Calculated properties

formula; space group; method; remark; result
CuIn3P2S2; P-4m2; r²SCAN+SOC; doubtful: the gap is so narrow that the bands may be inverted; electron effective mass 0.07 m₀
MgPb3S2Se2; R3m; MACE-MPA-0 (machine-learned potential); -; "c44 33.86 GPa; Poisson's ratio (Voigt–Reuss–Hill average) 0.301; longitudinal wave velocity of the polycrystalline aggregate 3.429 km s⁻¹; transverse wave speed cT in a polycrystalline solid 1.829 km s⁻¹; Debye temperature from elastic wave velocities 204.6 K"
Zr3InN; Pm-3m; GGA-PBEsol; -; B0 150 GPa
ordered In0.5Ga0.5S0.5Se0.5; P63mc; vdW-DF; -; electron effective mass 0.15 m₀